Calculated properties

FeCo2B4 (space group Immm) / HSE06 (remark: doubtful) / enthalpy of formation: -0.06 eV per atom
CdI2-type zirconium ditelluride / optPBE-vdW / mean density of states in a window of roughly ±0.2 eV centred on E_F: 0.306 states/eV per atom / Fermi velocity averaged over the Fermi surface: 4.016 10⁵ m/s
CSe2 (space group Pa-3), at 3 GPa / vdW-DF2 / V/N: 26.6 A^3/atom
HfMoFe (space group Imma) / optPBE-vdW / calculated bandgap: 0.00 eV
tetragonal YLuIn2Al4 (space group P4/mmm, tetragonal) / MACE-MPA-0 (machine-learned potential) / G_Hill: 42.34 GPa / Hill-averaged Young's modulus: 104.0 GPa / elastic modulus C11: 106.1 GPa / elastic modulus C12: 39.84 GPa / elastic modulus C13: 42.21 GPa / elastic modulus C33: 113.1 GPa
monoclinic Mo2As3 (space group C2/m, monoclinic), (001) plane strained biaxially by +0.8% / PBEsol / V/N: 17.1 A^3/atom
thoreaulite (Ta2SnO6), uniaxial [010] strain of +2%, laterally clamped / DD-r2SCANH / calculated bandgap: 3.66 eV
hexagonal MgTa4InC2 (space group P-6m2, hexagonal) / r²SCAN / enthalpy of formation: -0.43 eV per atom